Simulation summary

crystal	symmetry	theory	remark	formation energy [eV per atom]	experiment
cubic hafnium(III) nitride	F-43m, no. 216	PBE	-	-1.46	HfN (NaCl type, Fm-3m): formation enthalpy = -369.4 kJ/mol
hexagonal ScBN<sub>2</sub>	P-6m2, no. 187	rev-vdW-DF2	-	0.22	-
orthorhombic caesium lead bromide	-	PET-OMat-S (machine-learned potential)	-	-1.46	-
trigonal IrCu<sub>2</sub>	P-3m1, no. 164	PBE	-	0.06	-
orthorhombic ZrTiSi<sub>2</sub>	Pmn2<sub>1</sub>, no. 31	PET-OMat-S (machine-learned potential)	-	-0.84	-
monoclinic ZnSn<sub>2</sub>GeO<sub>4</sub>	Cm, no. 8	r²SCAN	doubtful: it includes the strain energy of another functional's geometry	-1.33	-
orthorhombic B<sub>4</sub>N<sub>3</sub>Sb	Imm2, no. 44	MACE-MPA-0 (machine-learned potential)	doubtful: it includes the strain energy of another functional's geometry	-0.07	-
orthorhombic Co<sub>3</sub>Cu<sub>3</sub>Sn<sub>2</sub>	Pmm2, no. 25	SevenNet-0 (machine-learned potential)	-	0.06	-